Simulation summary

SnZnGe2O6 (C2/c, No. 15) by r²SCAN + SOC -> valence spin splitting 0.00 meV, valence spin splitting coefficient α 0.00 eV Å, conduction spin splitting 0.00 meV, conduction spin splitting coefficient α 0.00 eV Å
scheelite-type sodium pertechnetate (I41/a, No. 88) by r²SCAN + SOC -> valence spin splitting 0.00 meV, valence spin splitting coefficient α 0.00 eV Å, conduction spin splitting 0.00 meV, conduction spin splitting coefficient α 0.00 eV Å
LuCs2F5 (C2/m, No. 12) by r²SCAN + SOC -> valence spin splitting 0.00 meV, valence spin splitting coefficient α 0.00 eV Å, conduction spin splitting 0.00 meV, conduction spin splitting coefficient α 0.00 eV Å
AgHP2O6 (C2/c, No. 15) by r²SCAN + SOC -> valence spin splitting 0.00 meV, valence spin splitting coefficient α 0.00 eV Å, conduction spin splitting 0.00 meV, conduction spin splitting coefficient α 0.00 eV Å
SrAgCsBr4 (P21/m, No. 11) by r²SCAN + SOC -> valence spin splitting 0.00 meV, valence spin splitting coefficient α 0.00 eV Å, conduction spin splitting 0.00 meV, conduction spin splitting coefficient α 0.00 eV Å
In3Tl2RbF12 (R-3m, No. 166) by r²SCAN + SOC -> valence spin splitting 0.00 meV, valence spin splitting coefficient α 0.00 eV Å, conduction spin splitting 0.00 meV, conduction spin splitting coefficient α 0.00 eV Å
MgCl2·6H2O (C2/m) by r²SCAN + SOC -> valence spin splitting 0.00 meV, valence spin splitting coefficient α 0.00 eV Å, conduction spin splitting 0.00 meV, conduction spin splitting coefficient α 0.00 eV Å
La6Ge3S14 (P3, No. 143) by r²SCAN + SOC -> valence spin splitting 8 meV, conduction spin splitting 1 meV
BaYAuSe3 (P21/m) by r²SCAN + SOC -> valence spin splitting 0.00 meV, valence spin splitting coefficient α 0.00 eV Å, conduction spin splitting 0.00 meV, conduction spin splitting coefficient α 0.00 eV Å
BaAl4Se7 (Pmn21) by r²SCAN + SOC -> valence spin splitting 0.00 meV, conduction spin splitting 0.00 meV
C10H7BF2N2O2 (P-1) by r²SCAN + SOC -> valence spin splitting 0.00 meV, valence spin splitting coefficient α 0.00 eV Å, conduction spin splitting 0.00 meV, conduction spin splitting coefficient α 0.00 eV Å
PtSiSb (P21/c, No. 14) by r²SCAN + SOC -> valence spin splitting 0.00 meV, valence spin splitting coefficient α 0.00 eV Å, conduction spin splitting 0.00 meV, conduction spin splitting coefficient α 0.00 eV Å
VTl2RbSe4 (I-42m, No. 121) by r²SCAN + SOC -> valence spin splitting 8 meV, valence spin splitting coefficient α 0.34 eV Å, conduction spin splitting 16 meV, conduction spin splitting coefficient α 0.16 eV Å
BaSnSiSe4 (P21/m) by r²SCAN + SOC -> valence spin splitting 0.00 meV, valence spin splitting coefficient α 0.00 eV Å, conduction spin splitting 0.00 meV, conduction spin splitting coefficient α 0.00 eV Å
Bi2ZrO5 (Pnma) by r²SCAN + SOC -> valence spin splitting 0.00 meV, valence spin splitting coefficient α 0.00 eV Å, conduction spin splitting 0.00 meV, conduction spin splitting coefficient α 0.00 eV Å
Cd2SbCl (I-42d) by r²SCAN + SOC -> valence spin splitting 58 meV, conduction spin splitting 0.00 meV, conduction spin splitting coefficient α 0.10 eV Å